Simulation summary

Q: What does r2SCAN+rVV10 give for AgGaP₂Se₆ in Pbca, no. 61?
A: The electron effective mass is 1.40 electron masses.

Task: estimate the DFT (r2SCAN) result for CuWO₃F₂ in P2₁/m, no. 11.
Answer: bulk modulus 82 GPa

Task: estimate the r2SCAN+U result for FeRhF₆ in R3̄, no. 148.
Answer: electron mass (in the ab plane) 2.0 m_e and electron mass (along c) 1.6 m_e

Task: estimate the r2SCAN+U result for Rb₂NaUCl₆ in P2₁/c, no. 14.
Answer: energy above hull 20 meV/atom and density 3.41 g/cm³

Q: What does DFT (r2SCAN) give for Ca₃PdPt₈ in R3̄m, no. 166?
A: The nearest neighbours (Pt–Pt) is 2.67 Å, the nearest neighbours (Pd–Pt) is 2.68 Å and the nearest neighbours (Ca–Pt) is 3.07 Å.

Q: What does DFT (r2SCAN) give for LaCe₃Pr₂N₆ in C2/m, no. 12?
A: The plasma frequency is 2.34 eV, the rms Fermi velocity is 2.59 ×10⁵ m/s, the resistivity times mean free path is 27.9 ×10⁻¹⁶ Ω m², the lowest plasma frequency is 1.90 eV, the highest plasma frequency is 2.63 eV and the resistivity times mean free path along best axis is 23.0 ×10⁻¹⁶ Ω m².

Task: estimate the r2SCAN with spin–orbit coupling result for La₅GaTe₈ in I4̄, no. 82.
Answer: valence spin splitting 16 meV, conduction spin splitting 0.00 meV and conduction spin splitting coefficient α 0.05 eV Å

Q: What does DFT (r2SCAN) give for Pt₄Ge₃Si in Pm, no. 6?
A: The theoretical band gap with spin-orbit coupling is 0.00 eV.